First-principles data

At the LAK level, Ti3ZrCrN5 (Cm) shows a total magnetic moment per atom of 0.24 Bohr magnetons per atom.